1. SnF3 in #225: HISS theoretical widest gap near the Fermi level 4.971 eV, theoretical gap between filled and empty levels 4.971 eV